Simulation summary

Ti3CS (Cmcm), neutral O interstitial, 30-atom cell; HSE06; N(E) within ~0.4 eV of EF: 0.311 states/eV per atom
La2Pd6BSn (C2/m, No. 12), neutral Pd vacancy (V_Pd), periodic cell with 30 atoms; HSE06; N(E) within ~0.4 eV of EF: 0.409 states/eV per atom
corundum V2O3 (R-3c), Ti substituting for V, 1 in 16; PBEsol; N(E) within ~0.4 eV of EF: 0.517 states/eV per atom; spin polarization near the Fermi level: 28.27 %; M_tot per cell: 16.75 μ_B; maximum atom-resolved spin moment: 0.986 μ_B
cobalt distannide (CoSn2) (I4/mcm, No. 140); MS-B86bl; N(E) within ~0.4 eV of EF: 0.514 states/eV per atom
BaCaRh4In2 (P2/m); PBEsol; N(E) within ~0.4 eV of EF: 0.758 states/eV per atom; formation energy referenced to the R-3m phases of BaRh2In and CaRh2In: 10.34 meV per atom
PtNi7Ge8 (Cm), Ag substituting for Ni (site 4 of 5), 1 in 14; HISS; N(E) within ~0.4 eV of EF: 0.219 states/eV per atom
Ta2Mo2CN3 (P3m1); r²SCAN; N(E) within ~0.4 eV of EF: 0.314 states/eV per atom
MoFe4Pt (F-43m, No. 216); r²SCAN (remark: doubtful); N(E) within ~0.4 eV of EF: 0.666 states/eV per atom; spin polarization near the Fermi level: -26.64 %; maximum atom-resolved spin moment: 2.610 μ_B
Cr6AlP (Pm-3, No. 200); MS-PBEl; N(E) within ~0.4 eV of EF: 0.660 states/eV per atom
TiSn3S4Te4 (C2, No. 5); PBEsol; N(E) within ~0.4 eV of EF: 0.399 states/eV per atom
TaMoN (P4/nmm, No. 129); HISS+SOC; N(E) within ~0.4 eV of EF: 0.200 states/eV per atom
Hf7C2N5 (I4/mmm); HSE06; N(E) within ~0.4 eV of EF: 0.206 states/eV per atom
Ba2IrCuO6 (I4/m, No. 87); r²SCAN (remark: not the ground state); N(E) within ~0.4 eV of EF: 0.314 states/eV per atom; spin polarization near the Fermi level: 50.59 %; maximum atom-resolved spin moment: 1.291 μ_B
Pd3Ni3Ag2Sn4 (P2/m, No. 10), neutral Ag vacancy (V_Ag) (site 2 of 2), periodic cell with 24 atoms; r2SCAN+rVV10; N(E) within ~0.4 eV of EF: 0.399 states/eV per atom
nickel nitride (Ni3N) (P6322, No. 182), Cu dopant on a Ni site (Cu_Ni), 1/18 substitution; PBEsol; N(E) within ~0.4 eV of EF: 0.624 states/eV per atom
Ga4NP2Sb (Pmm2, No. 25), Se dopant on a Sb site (Se_Sb), 1/4 substitution; SOGGA11; N(E) within ~0.4 eV of EF: 0.163 states/eV per atom
Hf2ZnC (P63/mmc, No. 194); r²SCAN; N(E) within ~0.4 eV of EF: 0.510 states/eV per atom
CuNiIrS4 (Imma, No. 74), Nb dopant on an Ir site (Nb_Ir), 1/4 substitution; PBEsol; N(E) within ~0.4 eV of EF: 0.421 states/eV per atom
WTiMo2Se8 (Pmm2, No. 25), neutral Se vacancy (V_Se) (next to 2 Mo and 1 Ti), periodic cell with 24 atoms; rVV10; N(E) within ~0.4 eV of EF: 0.282 states/eV per atom
RhCoCuAl3 (C2), Ni substituting for Rh, 1 in 4; HSE06; N(E) within ~0.4 eV of EF: 0.297 states/eV per atom
Hf2TaNbC4 (R-3m), neutral Hf vacancy, 32-atom cell; r2SCAN+D3(BJ)-ATM+SOC; N(E) within ~0.4 eV of EF: 0.220 states/eV per atom
CaRhGe2 (C2/m), Ru substituting for Rh, 1 in 8; r²SCAN; N(E) within ~0.4 eV of EF: 0.490 states/eV per atom
ordered NbW0.5Mo0.5 (P4/mmm, No. 123); OFR2; N(E) within ~0.4 eV of EF: 0.687 states/eV per atom
Ge5Si2C (Cmm2, No. 35), As dopant on a C site (As_C), 1/4 substitution; HSE06; N(E) within ~0.4 eV of EF: 0.143 states/eV per atom